DFT results

We ran r2SCAN on YCuAl (Pnma, no. 62) and found that its resistivity times mean free path along worst axis is 24.2 ×10⁻¹⁶ Ω m².
We ran r2SCAN on Hf2RhGa2 (P4/mbm, no. 127) and found that its electrons per atom (filled shells, Ga 4p) is 2.4 and its band centre from the Fermi level (filled shells, Ga 4p) is -3.04 eV.
We ran r²SCAN+rVV10 on KCrP2Se4S3 (C2) and found that its mean Bader basin volume (K) is 23.0 Å³, its mean Bader basin volume (Cr) is 10.5 Å³, its mean Bader basin volume (P) is 12.8 Å³, its mean Bader basin volume (Se) is 33.3 Å³ and its mean Bader basin volume (S) is 27.6 Å³.
We ran r2SCAN on SrMg2Pt2 (I4/mmm, no. 139) and found that its mean interband ε2 from 800 to 2500 nm is 18.
When Ni2In-type MnCoSi (P63/mmc, no. 194) is calculated with r2SCAN, the unscreened plasma energy of free electrons is 3.56 eV, the least unscreened plasma energy over polarisations is 1.42 eV, the lowest plasmon is 20.41 eV, the plasmonic quality −ε1/ε2 at 633 nm is 0.12, the sunlight absorbed by an opaque piece is 42 % and the daylight through a 10 nm film is 23 %.
We ran r2SCAN on CaYSi4 (I-4m2, no. 119) and found that its resistivity times mean free path along worst axis is 29.1 ×10⁻¹⁶ Ω m².
When Pt3B2 (R-3c) is calculated with r2SCAN, the elastic constant (C11) is 381 GPa, the elastic constant (C12) is 228 GPa, the elastic constant (C13) is 219 GPa, the elastic constant (C33) is 267 GPa, the elastic constant (C44) is 126 GPa and the elastic constant (C14) is -4.6 GPa.
When Na4LiNi5O10 (C2/m, no. 12) is calculated with r²SCAN+U, the Neel temperature is 28 K, the mean field temperature is 45 K, the Curie Weiss temperature is 11 K, the magnon bandwidth is 49 meV, the fastest magnon speed is 4.6 km/s and the slowest magnon speed is 2.1 km/s.
We ran r2SCAN on Mg4AlB10 (P6/mmm) and found that its permittivity at 633 nm (ε1) is -3.4 and its permittivity at 633 nm (ε2) is 5.6.
When CuAl2(SeO3)4 (P21/c, no. 14) is calculated with r²SCAN+rVV10 shifted to the HSE06 gap, the onset of direct absorption at 1 per μm is 4.20 eV, the calculated onset above band gap is 0.18 eV, the onset of direct absorption at 10 per μm is 5.57 eV, the direct absorption at 589 nm is 0.00 per μm and the efficiency of an ideal solar cell 0.5 μm thick by direct absorption is 0.0 %.
We ran r2SCAN on LaOS (I4/mmm) and found that its mean Bader charge (La) is 2.07 e, its mean Bader charge (O) is -1.34 e and its mean Bader charge (S) is -0.74 e.
We ran r2SCAN on Nb5As4 (I4/m) and found that its elastic constant (C16) is 8.2 GPa.
When YPd2Ga4 (Pnma, no. 62) is calculated with r2SCAN, the electrons per atom (filled shells, Y 4d) is 2.2, the band centre from the Fermi level (filled shells, Y 4d) is -2.65 eV, the electrons per atom (filled shells, Pd 4d) is 9.2, the band centre from the Fermi level (filled shells, Pd 4d) is -3.81 eV, the electrons per atom (filled shells, Ga 4s) is 1.1 and the band centre from the Fermi level (filled shells, Ga 4s) is -6.61 eV.
When CdHfCl6 (P-31c, no. 163) is calculated with r²SCAN+rVV10, the electron density of states mass is 4.7 m_e, the effective density of conduction states at 300 K is 2.6e+20 per cm³, the distance to the next conduction band is 0.00 eV, the hole mass is 4.0 m_e, the hole density of states mass is 13 m_e and the effective density of valence states at 300 K is 1.2e+21 per cm³.
When Ti3Mn3SiAs2 (P-62m, no. 189) is calculated with r2SCAN, the mean Bader basin volume (Ti) is 10.9 Å³, the mean Bader basin volume (Mn) is 12.9 Å³, the mean Bader basin volume (Si) is 17.7 Å³ and the mean Bader basin volume (As) is 21.6 Å³.
When Hf4VIr3 (I4/mmm, no. 139) is calculated with r2SCAN, the elastic constant (C11) is 286 GPa, the elastic constant (C12) is 127 GPa, the elastic constant (C13) is 149 GPa, the elastic constant (C33) is 291 GPa, the elastic constant (C44) is 77.0 GPa and the elastic constant (C66) is 39.5 GPa.
We ran r2SCAN on La2Au3Al4Sn (P-4m2, no. 115) and found that its electrons per atom (filled shells, La 5d) is 2.3, its band centre from the Fermi level (filled shells, La 5d) is -2.26 eV, its electrons per atom (filled shells, La 4f) is 0.2, its band centre from the Fermi level (filled shells, La 4f) is -1.86 eV, its electrons per atom (filled shells, Au 5d) is 9.5 and its band centre from the Fermi level (filled shells, Au 5d) is -5.49 eV.
When TaCo2B3 (Pnma) is calculated with r2SCAN, the mean Bader charge (Ta) is 1.68 e, the mean Bader charge (Co) is 0.09 e and the mean Bader charge (B) is -0.62 e.
When La3MgNi8 (R3m, no. 160) is calculated with r2SCAN, the formation energy is -0.26 eV per atom.
We ran r2SCAN on La4PdSn8 (Pmm2, no. 25) and found that its bulk modulus is 58 GPa.
We ran r²SCAN+rVV10 on CaY3Sb4 (P2/c, no. 13) and found that its formation energy is -1.28 eV per atom.
We ran r²SCAN+rVV10 on Sr2Ca2SbAsO (I4mm) and found that its bulk over shear modulus is 1.38, its longitudinal sound speed is 4.96 km/s, its transverse sound speed is 3.01 km/s, its mean sound speed is 3.33 km/s, its Debye temperature is 335 K and its minimum lattice thermal conductivity is 0.70 W/(m K).
We ran r2SCAN on BaMg2NiZn (P4/mmm, no. 123) and found that its interband ε2 (0.5 eV) is 22, its interband ε2 (0.75 eV) is 13, its interband ε2 (1 eV) is 5.5, its interband ε2 (1.25 eV) is 8.3, its interband ε2 (1.5 eV) is 11 and its interband ε2 (2 eV) is 17.
We ran r²SCAN+rVV10 on C6H3ClN2O4 (P212121, no. 19) and found that its formation energy is -0.09 eV per atom.